Calculated properties

[harmonic transition-state theory on rev-vdW-DF2] RuH(PF2)(PF3)* → Ru(PF2)(PF3)* + H* on Ru(0001) (remark: this method missed its lab check on barriers): log10 of the forward rate constant in s⁻¹ (200 °C) = 11.4, log10 of the forward rate constant in s⁻¹ (300 °C) = 11.7, log10 of the forward rate constant in s⁻¹ (400 °C) = 12.0, log10 of the backward rate constant in s⁻¹ (300 °C, per site at unit coverages) = 10.2